Computed values

B3 BeTe, antimony replacing tellurium by r²SCAN+rVV10, against HSE06's band edges => defect's acceptor level, above the valence-band top 0.66 eV, defect's deepest level, from the nearer band edge 0.66 eV
Sr3LaAlNb4SiO14 (P2_1), hydrogen interstitial by a hydrogen-like model (on r²SCAN's band mass) (remark: a hydrogen-like estimate) => defect's acceptor level, above the valence-band top 0.07 eV, defect's deepest level, from the nearer band edge 0.07 eV
CsDyMgSe3 (Cmcm), Li on Mg's site by r²SCAN, against HSE06's band edges (remark: 4f levels left out) => defect's acceptor level, above the valence-band top 0.80 eV, defect's deepest level, from the nearer band edge 0.80 eV
Bi2Cd3I12 (P-31m), sodium replacing cadmium by r²SCAN+rVV10, against HSE06's band edges => defect's acceptor level, above the valence-band top 0.55 eV, defect's deepest level, from the nearer band edge 0.55 eV, peak energy of the acceptor's emission 1.58 eV, defect's classical barrier to capture 0.67 eV
KTlAl2As4S10 (P1), germanium replacing arsenic by r²SCAN, against HSE06's band edges => defect's acceptor level, above the valence-band top 1.27 eV, defect's deepest level, from the nearer band edge 1.27 eV
Be4PoSe3 (P3m1), interstitial H by a hydrogen-like model (on r²SCAN+rVV10's band mass) (remark: a hydrogen-like estimate) => defect's acceptor level, above the valence-band top 0.09 eV, defect's deepest level, from the nearer band edge 0.09 eV
SiSBr2 (C2/c), Al on Si's site by r²SCAN+rVV10, against HSE06's band edges (remark: relaxed again to a volume 11% smaller than its try's) => defect's acceptor level, above the valence-band top 1.32 eV, defect's deepest level, from the nearer band edge 1.32 eV, peak of the defect's emission 2.12 eV, defect's classical barrier to capture 1.17 eV
Ca4Sn3Te7 (R-3m), Na on Ca's site by a hydrogen-like model (on r²SCAN+rVV10's band mass) (remark: a hydrogen-like estimate) => defect's acceptor level, above the valence-band top 0.00 eV, defect's deepest level, from the nearer band edge 0.00 eV
SnIrI5 (P2_1), indium replacing tin by r²SCAN+rVV10, against HSE06's band edges (remark: relaxed again to a volume 8% smaller than its try's) => defect's acceptor level, above the valence-band top 0.83 eV, defect's deepest level, from the nearer band edge 0.83 eV, peak energy of the acceptor's emission 1.43 eV, defect's classical barrier to capture 6.07 eV
NaSc(CO3)2 (R-3), B on C's site by r²SCAN, against HSE06's band edges => defect's acceptor level, above the valence-band top 1.97 eV, defect's deepest level, from the nearer band edge 1.97 eV
ZnBe2S3 (Cmc2_1), phosphorus replacing sulfur by r²SCAN+rVV10, against HSE06's band edges => defect's acceptor level, above the valence-band top 1.17 eV, defect's deepest level, from the nearer band edge 1.17 eV, peak energy of the acceptor's emission 3.04 eV, defect's classical barrier to capture 4.28 eV
LiGaGe2N4 (I-4), aluminum replacing germanium by r²SCAN, against HSE06's band edges => defect's acceptor level, above the valence-band top 1.13 eV, defect's deepest level, from the nearer band edge 1.13 eV
magnesite (MgCO3), chlorine interstitial by r²SCAN, against HSE06's band edges => defect's acceptor level, above the valence-band top 2.83 eV, defect's deepest level, from the nearer band edge 2.83 eV
Sr6CaAl4O12Te (P4/mmm), hydrogen interstitial by a hydrogen-like model (on r²SCAN's band mass) (remark: a hydrogen-like estimate) => defect's acceptor level, above the valence-band top 0.04 eV, defect's deepest level, from the nearer band edge 0.04 eV
c-BN, carbon replacing nitrogen by r²SCAN+rVV10, against HSE06's band edges => defect's acceptor level, above the valence-band top 1.29 eV, depth of C's deepest level 1.29 eV
Li2Mg2O3 (R-3m), lithium-site vacancy by r²SCAN, against HSE06's band edges => defect's acceptor level, above the valence-band top 1.42 eV, defect's deepest level, from the nearer band edge 1.42 eV
Zn2AsBr (I-42d), lithium replacing zinc by r²SCAN+rVV10, against HSE06's band edges => defect's acceptor level, above the valence-band top 0.92 eV, defect's deepest level, from the nearer band edge 0.92 eV
Cd2ZnSe3 (Pnma), sodium replacing cadmium by r²SCAN+rVV10, against HSE06's band edges => defect's acceptor level, above the valence-band top 0.32 eV, defect's deepest level, from the nearer band edge 0.32 eV
Sr8Al12SnO24 (Pm-3m), beryllium replacing aluminum by r²SCAN, against HSE06's band edges => defect's acceptor level, above the valence-band top 0.78 eV, defect's deepest level, from the nearer band edge 0.77 eV
Zn5Te4Se (I-4), antimony replacing tellurium by r²SCAN, against HSE06's band edges => defect's acceptor level, above the valence-band top 0.53 eV, defect's deepest level, from the nearer band edge 0.53 eV, peak energy of the acceptor's emission 1.56 eV, defect's classical barrier to capture 5.05 eV
Tl8Ge5O14 (R-3c), nitrogen replacing oxygen by r²SCAN, against HSE06's band edges => defect's acceptor level, above the valence-band top 1.09 eV, depth of N's deepest level 1.09 eV
Mg3RuI8 (P6_3mc), lithium replacing magnesium by r²SCAN+rVV10, against HSE06's band edges => defect's acceptor level, above the valence-band top 1.05 eV, defect's deepest level, from the nearer band edge 1.05 eV, peak energy of the acceptor's emission 1.74 eV, defect's classical barrier to capture 6.08 eV